Computed values

ZnB2Se4 in I-42m / r2SCAN+rVV10 / volume per atom 18.4 Å3/atom
(100)-oriented double perovskite strontium aluminum niobate surface / r2SCAN meta-GGA / surface energy 1.38 J m⁻²
intermetallic Ag2HgCd2 in I4/mmm / r2SCAN+rVV10 / plasma frequency for light polarized along a 8.17 eV / plasma frequency along the b axis 8.17 eV / c-axis plasma frequency 7.99 eV / maximum plasma frequency over all directions 8.17 eV
GdVO4 (gadolinium vanadate) in I4_1/amd / HSE06 hybrid DFT / calculated band gap Eg 4.62 eV